We ran r2SCAN+SOC on a vanadium dopant on a Te site (site 2 of 2) in weberite-type Ag2O7Te2 (1 in 8) (remark: doubtful: it includes the strain energy of another functional's geometry) and found that its substitution energy E_sub is -5.11 eV.
We ran OFR2 on a neutral interstitial H atom in hexagonal Sc5Sn3 (space group P63/mcm) (32-atom cell, Sn-rich) (remark: doubtful: it includes the strain energy of another functional's geometry) and found that its formation energy E_f is -0.74 eV.
When a (101) slab of tetragonal AgPt4 (space group I4/m) (9.9 Å film) is calculated with r2SCAN+rVV10, the electronic density of states near the Fermi level (within about 0.2 eV) is 1.348 states/eV per atom.
We ran HSE06 on a (11-20) slab of trigonal Cd2SSe2Zn (space group P3m1) (10.3 Å film) and found that its ionization potential (IP) is 6.36 eV.
When BaRuCoO5 (space group C2/c) is calculated with PBEsol (remark: doubtful), the atomic volume is 13.3 A^3/atom.
We ran PBEsol on a (010) slab of monoclinic GeS3Sc6Se2 (space group C2/m) (11.2 Å film) and found that its E_surf is 1.01 J/m2.
When a (10-10) slab of trigonal Rh3Y2Zr (space group P-3m1) (8.2 Å film) is calculated with MS-B86bl (remark: doubtful: it includes the strain energy of another functional's geometry), the E_surf is 1.35 J/m2.
When the neutral C self-interstitial in monoclinic CN4NbZr4 (space group Cm) (30-atom cell) is calculated with PBEsol, the electronic density of states near the Fermi level (within about 0.4 eV) is 0.333 states/eV per atom.
When the (11-20) surface of Ba2NH (space group P-3m1) (5.8 Å film) is calculated with MS1, the E_surf is 0.55 J/m2.
We ran r²SCAN on monoclinic As2MgP2 (space group P21/c) and found that its hole effective mass (harmonic mean over directions) is 0.301 m₀, its 50th-percentile optical transition energy is 4.348 eV and its enthalpy of mixing ΔH_mix from the P21/c end members MgP4 and MgAs4 is 36.20 meV per atom.
We ran PET-OMat-S (machine-learned potential) on a neutral Pd monovacancy (site 5 of 5) in tetragonal AuBiPd14 (space group P4/mmm) (32-atom cell, from the pure elements) and found that its formation energy E_f is 0.98 eV.
We ran LDA on Sb substituting for Hf in NaLaHf2O6 (space group Imm2) (1 in 8) (remark: doubtful) and found that its net spin magnetisation per cell is 0.113 μ_B and its highest spin moment of any atom is 0.029 μ_B.
When monoclinic Al3GaGe2Rh4 (space group Cm) is calculated with PBEsol, the atomic volume is 15.3 A^3/atom.
When a (110) slab of tetragonal InLaMgSr (space group P4mm) (13.9 Å film) is calculated with HSE06, the electronic density of states near the Fermi level (within about 0.2 eV) is 0.696 states/eV per atom.
When a (001) slab of InLiO6Si2 clinopyroxene (5.1 Å film) is calculated with PBEsol, the E_surf is 1.29 J/m2.
When a vanadium dopant on a Nb site in 2H-niobium disulfide (1 in 8) is calculated with PBEsol (remark: doubtful), the net spin magnetisation per cell is 2.308 μ_B.
We ran r²SCAN on a (110) slab of tetragonal Pd5Rh (space group P4/mmm) (3.9 Å film) (remark: doubtful) and found that its electronic density of states near the Fermi level (within about 0.2 eV) is 1.943 states/eV per atom.
We ran HSE06 on a Se dopant on a Sn site in cubic O8SiSn6 (space group F-43m) (16.7% Se) (remark: doubtful: the cell's symmetry or starting geometry may have kept it from a lower structure) and found that its average distance from the impurity site to the 2 nearest atoms is 1.790 Å and its ΔV_atom/V_atom is -1.904 %.
We ran r2SCAN-L on a sheet of Sc2PTe2 (space group R-3m) (3 layers) and found that its electronic density of states near the Fermi level (within about 0.2 eV) is 0.503 states/eV per atom.
When trigonal AsP (space group P3m1) is calculated with rVV10, the lattice parameter along the a axis is 3.519 Å and the lattice constant c is 4.391 Å.
We ran r²SCAN on Hg substituting for Zn in YRuZn2 (space group I4/mmm) (1 in 16) and found that its electronic density of states near the Fermi level (within about 0.4 eV) is 0.354 states/eV per atom.
We ran PET-MAD-S 1.6 (machine-learned potential) on a (10-10) slab of hexagonal IrPZr (space group P-62m) (5.5 Å film) and found that its E_surf is 2.34 J/m2.
We ran r²SCAN on hexagonal Fe2Ga9La (space group P6/mmm) and found that its electronic density of states near the Fermi level (within about 0.4 eV) is 0.414 states/eV per atom.
When a Zr dopant on a Lu site (site 2 of 3) in monoclinic LuO3Y (space group Cm) (1 in 6) is calculated with r²SCAN, the net spin magnetisation per cell is 1 μ_B and the highest spin moment of any atom is 0.373 μ_B.